{"compound": "Zn₆S₅Se", "space_group": "P3m1, #156", "method": "GGA-PBEsol", "electron effective mass [electron masses]": 0.16}
{"compound": "Zn₂SeS", "space_group": "P3m1, #156", "system": "P3m1 chemical order, 12% hetero-pairs", "method": "HSE06@PBE", "calculated band gap [eV]": 2.47}
{"compound": "rhombohedral V₂O₃", "method": "GGA-PBEsol", "remark": "doubtful", "density of states within about 0.2 eV of the Fermi level [states/eV per atom]": 0.303, "spin polarisation near the Fermi level [%]": 19.76, "largest spin moment on one atom [μB]": 1.018, "experiment": "ordered moment = 1.2 μB (for V)"}
{"compound": "BaSrZr2O6", "space_group": "R3m", "system": "+0.75% biaxial strain in the (0001) plane", "method": "GGA-PBE", "calculated smallest direct gap [eV]": 3.233}